First-principles data

When rhombohedral ScAlF6 in R-3 (temperature: 300) is calculated with Boltzmann equation in PET-MAD (on a structure that the potential relaxed and DFT didn't), the phonon mean free path at 50% cumulative lattice thermal conductivity at room temperature (BTE, machine-learning potential) is 5.4 nm.